DFT results

When Si (cubic, Fd-3m) is measured, the density is 2300 kg/m³, or 2.3 g/cm³. When silicon-II is calculated with GGA-PBE, the density is 3.040 g/cm³, the mean distance to the nearest neighbour is 2.505 Å, the lattice constant a is 4.835 Å, the lattice constant c is 2.626 Å and the mean distance from the Si site to its 6 nearest neighbours is 2.545 Å.